Simulation summary

| compound | space group | case | functional | remark | electron effective mass [m_e] | expt. |
|---|---|---|---|---|---|---|
| Lu2VPO8 | I-4m2 | - | WC | - | 1.69 | - |
| rutile SnO2 | - | at a pressure of 8 GPa | GLLB-SC | - | 0.26 | SnO2 (P42/mnm) at ambient pressure: electron mass = 0.3 m_e (density-of-states) |
| rhombohedral Al4C3 | R-3m | at 5 GPa | DFT (PBEsol) | - | 0.34 | - |
| antifluorite Na2S | Fm-3m | - | DFT (PBE) | - | 0.29 | - |
| cubic K3Bi | Fm-3m, cubic | - | DFT (PBEsol) | doubtful: the gap is so narrow that the bands may be inverted | 0.04 | - |
| GaBP2 | P3m1, trigonal | +1.2% equibiaxial strain in (0001) | SCAN | - | 0.32 | - |
| BPSe4 | I-4, tetragonal | - | r2SCAN meta-GGA | - | 0.85 | - |
| AlN | - | at a pressure of 6 GPa | PBE+D3(BJ) | - | 0.31 | - |
| 2H-SnS2 | P-3m1, trigonal | - | PBE+D3 | - | 0.43 | - |
| InP | - | - | PBEsol+D3(BJ) | - | 0.06 | electron mass = 0.078 m_e (zincblende) |
| KLaTe2 | R-3m, rhombohedral | - | DFT (PBEsol) | - | 0.53 | - |
| calcite-type ScBO3 | R-3c | at 4.5 GPa | DFT (PBEsol) | - | 1.35 | - |